According to DFT-PBEsol, La4SOSe4 in Amm2 has a mean bond length at the O site for 4-fold coordination of 2.495 Å.

According to DFT-r2SCAN, Cd8S2O3SeTe2 in Pmm2 has a mean bond length at the O site for 4-fold coordination of 2.276 Å.

At the DFT-PBEsol level, Li4Sn2S5O in Cm shows a mean bond length at the O site for 4-fold coordination of 2.115 Å and a mean bond length at the S site for 4-fold coordination of 2.414 Å.

According to DFT-r2SCAN, Hf2Zr2SO5 in P1 has a mean bond length at the O site for 4-fold coordination of 2.208 Å.

At the DFT-r2SCAN level, Be8Se5O3 in Cm shows a mean bond length at the O site for 4-fold coordination of 1.769 Å and a mean bond length at the Se site for 4-fold coordination of 2.219 Å.